crystal, symmetry, theory, result
Na4U3NpN8, R-3m, r²SCAN, hole effective mass in the ab plane 7.2 m_0; hole mass parallel to the c-axis 10 m_0
K2CdAu4S4, "Ibam, #72", r²SCAN, hole mass parallel to the c-axis 1.2 m_0; m_h* along a 1.4 m_0; hole effective mass along [010] 2.3 m_0
C12H17PS, "P1, #1", r²SCAN+rVV10, m_h* at 8° from [11−1] 3.5 m_0; m_h* at 21° from [1−11] 17 m_0
NaBaPaO4, Imma, r²SCAN, m_h* along a 5.9 m_0; hole mass parallel to the c-axis 20 m_0; hole effective mass along [010] 21 m_0
Cu2Pt(NH3)2(CN)6, "P-3m1, #164", r²SCAN+rVV10, hole effective mass in the ab plane 42 m_0; hole mass parallel to the c-axis 3.2 m_0
SrLaMgRuO6, "Pc, #7", r²SCAN, m* of holes at 22° from the normal to (100) 8.1 m_0; hole effective mass along [010] 8.9 m_0; m_h* at 3° from [10−1] 16 m_0
TiGeO4, "P2_1/c, #14", r²SCAN, hole effective mass along [010] 1.5 m_0; hole effective mass m_h* at 29° from [100] 1.5 m_0; m* of holes at 29° from the normal to (001) 2.2 m_0
RbZnScF6, "Imma, #74", r²SCAN, m_h* along a 1.2 m_0
CsRb2KI4, "P2/m, #10", r²SCAN+rVV10, hole effective mass along [010] 2.2 m_0; m_h* at 2° from [101] 2.3 m_0; m_h* at 2° from [10−1] 3.0 m_0
SnVCl6, "P-31c, #163", r²SCAN+U+rVV10, hole effective mass in the ab plane 12 m_0; hole mass parallel to the c-axis 29 m_0
Tl2HgUI6, "P1, #1", r²SCAN+U, m_h* at 17° from [1−11] 2.6 m_0; m_h* at 14° from [011] 5.5 m_0; m_h* at 10° from [10−1] 8.4 m_0
CoSb3(PO4)6, "P1, #1", r²SCAN+U, m_h* at 7° from [11−1] 12 m_0; hole effective mass at 17° from the c axis 22 m_0
SrCa2SbO6, P1, r²SCAN, m* of holes at 25° from the normal to (100) 5.4 m_0; m_h* at 16° from [01−1] 16 m_0; m_h* at 13° from [1−1−1] 17 m_0
CsRbGeI4, "I4mm, #107", r²SCAN+rVV10, hole effective mass in the ab plane 0.087 m_0
K(HF)2(AsF6), "C2/m, #12", r²SCAN, hole effective mass along [010] 2.7 m_0; m_h* at 6° from [10−1] 48 m_0
C17H14ClNO5, "P-1, #2", r²SCAN+rVV10, m_h* along a 9.6 m_0
Na2TlFeO4, "P2/m, #10", r²SCAN+U, hole effective mass along [010] 0.72 m_0; hole effective mass m_h* at 6° from [100] 29 m_0
sodium diselenide (Na2Se2), "P6_3/mmc, #194", r²SCAN+rVV10, hole effective mass in the ab plane 3.1 m_0; hole mass parallel to the c-axis 0.95 m_0
C24H32FeN2O10, P-1, r²SCAN+rVV10, hole effective mass m_h* at 3° from [100] 7.9 m_0
scandium tantalate (ScTaO4), "P2_1/c, #14", r²SCAN, hole effective mass along [010] 2.0 m_0; m_h* at 7° from [10−1] 2.2 m_0; m_h* at 7° from [101] 3.0 m_0
Na4MnNp3N8, "P-1, #2", r²SCAN, m_h* at 2° from [101] 0.42 m_0; m_h* at 15° from [11−1] 7.7 m_0; m_h* at 17° from [011] 17 m_0
NaLiCaBr4, "Imma, #74", r²SCAN+rVV10, m_h* along a 0.72 m_0; hole mass parallel to the c-axis 4.2 m_0; hole effective mass along [010] 28 m_0
PbAu2F8, I422, r²SCAN, hole effective mass in the ab plane 6.7 m_0; hole mass parallel to the c-axis 1.0 m_0
NiAu2(NH3)2(CN)4, "C2/c, #15", r²SCAN+rVV10, hole mass parallel to the c-axis 0.15 m_0; m_h* (⊥ bc plane) 11 m_0; hole effective mass along [010] 27 m_0